Computed values

We ran HSE06 hybrid DFT on a vacancy (V_Si) in c-Si (charge +1, spin 1/2, about D2d symmetry, nucleus: Si with 4 Si at 2.35 to 2.41 Å, 2.39 Å from the atom with the most spin, mean of 4 alike) (remark: the ground state is unsure; may not be the lowest state of this charge; not fully relaxed; not the lowest state that a search found) and found that its ∫(ρ↑ − ρ↓) dV over the atom's Voronoi cell is -0.003 electrons, its p-orbital spin population in the atom's PAW sphere is -0.003 electrons and its d-orbital spin population in the atom's PAW sphere is 0.001 electrons.